DFT results

SrLaAsSe [R3m], self-trapped electron by r²SCAN+rVV10 (remark: no self-trapped carrier was found) -> energy gain upon self-trapping 0.00 eV
KNb3O8 (potassium triniobate) [Cmcm], substitutional fluorine on the oxygen site, crystallographic site 8f, atomic coordinates (0, 0.43, 0.56) by r²SCAN with HSE06 band edges (remark: further charges may be stable) -> photoluminescence linewidth at 300 K for recombination of a valence-band hole with the defect in charge state 0 0.66 eV
Mg3WO6 [R-3], substitutional fluorine on the oxygen site, crystallographic site 18f, atomic coordinates (0.02, 0.2, 0.4) by HSE06 (remark: further charges may be stable) -> (+/0) level relative to the valence band maximum 4.04 eV, (+/0) level's depth below the conduction band minimum 0.76 eV
MnCu4Sn [F-43m], (100) surface, ending in half a plane of Mn over 2 Cu by r²SCAN -> E_surf 1.39 J/m2
CoMn4O8 [C2/m], (001) surface, ending in half a plane of Mn over 4 O by r²SCAN -> Mn surface-atom displacement along the outward normal, referenced to the slab center -0.17 angstrom
Pd3Bi [Pmma], (001) surface plane, terminated by half a plane of Pd over Pd2Bi2 and, on the other side, terminated by half a plane of Pd over PdBi by r²SCAN -> mean specific surface energy 1.02 J/m2, mean direction-averaged surface stress (tensile positive) 1.7 N/m
orthorhombic LaYO3 [Pnma], (010) surface, ending in half a plane of LaO over O, from the bulk band edges by r²SCAN -> valence band maximum below the vacuum level 3.92 eV
In3Te4 [R-3m], (0001) surface plane, terminated by Te over In by r²SCAN+rVV10 -> Te surface-atom displacement along the outward normal, referenced to the slab center 0.02 angstrom
YOF (yttrium oxyfluoride) [Pnma], self-trapped hole (STH) by r²SCAN -> energy gain upon self-trapping 0.75 eV, level position above the VBM 2.24 eV, structural distortion energy ΔE_dist 1.49 eV, barrier height for site-to-site hopping 0.14 eV
Zr10Si7 [P-31m], (10-11) surface plane, terminated by Zr over Si by r²SCAN -> E_surf 1.91 J/m2
ZnNi2Te3 [P21/m] by r²SCAN+rVV10 -> E_exf 25.1 meV/Å^2, E_exf 80 meV per atom, monolayer density of states at the Fermi level 0.62 per eV per atom, work function W of the 2D sheet 4.54 eV, layer thickness between outermost atomic planes 5.09 angstrom
BaPt2S3 [P41212], substitutional lanthanum on the barium site by HSE06 -> (+/0) level relative to the valence band maximum 2.02 eV, (+/0) level's depth below the conduction band minimum 0.05 eV